- Cs₅H₄Br (1 0 0) surface (No. 12), 13.2 Å film: DFT (r2SCAN) EA 0.3 eV